Computed values

[r2SCAN+rVV10] Cu2MgGeTe4 (space group I-4): density = 5.44 g/cm³, energy above competing phases = 41 meV/atom, cohesive energy = 3.32 eV/atom
[DD-RSH-CAM, with the vacuum from r2SCAN] TlAlO2 (space group I-42d), (110) surface: ionisation energy by DD-RSH-CAM = 6.43 eV, electron affinity by DD-RSH-CAM = 1.99 eV
[r2SCAN+D4] ScOI (space group P4/nmm): volume = 21.1 Å³/atom
[r2SCAN+rVV10] TaO2F (space group Pmma), no spin: density = 6.48 g/cm³, cohesive energy = 6.99 eV/atom
[r2SCAN+rVV10] Tl2CO3 (space group C2/m): formation energy = -1.24 eV/atom [expt.: formation enthalpy = -700 kJ/mol (298 K)]
[r2SCAN+rVV10] ScZrPo2Te2 (space group P2/m): magnetic moment = 0.00 μB/atom
[HSE (33% exact exchange) with PBEsol spin-orbit shift] 10^19 cm⁻³ Li-doped ZnTe from growth at 900 °C and anion share 1: acceptor level = 0.0447 eV
[r²SCAN] α-YSF (space group P4/nmm): density = 4.78 g/cm³, energy above competing phases = -17 meV/atom, cohesive energy = 6.00 eV/atom [expt.: density = 4.79 g/cm³ (tetragonal PbFCl type, X-ray density)]
[r²SCAN] layered LiRhO2 (space group R-3m): shear modulus = 57.7 GPa, Young's modulus = 151 GPa
[HSE06] Cs2Sn2Se3 (space group I213): calculated band gap = 1.41 eV
[r²SCAN] CaCuAs (space group P-6m2): density = 4.91 g/cm³, cohesive energy = 3.85 eV/atom, states at Fermi level = 0.256 per eV per atom
[r²SCAN] PtSi51 (space group P1): magnetic moment = 0.00 μB/atom
[PBE] CsY2Te3 (space group P-3m1), (01-12) surface: surface energy = 0.25 J/m2
[r²SCAN] Ag3O (space group P6_3/m): magnetic moment = 0.00 μB/atom
[HSE06] RhBO3 (space group R-3c): calculated band gap = 3.14 eV
[VASP (PBEsol with hybrid band edges)] CuInSe2, doped with 10^19 cm⁻³ Mg, grown at 850 °C with anion share 1 and copper share 1: log10 of the holes per cm³ = 17.72, acceptor level = 0.0386 eV, supersaturation = -0.587 eV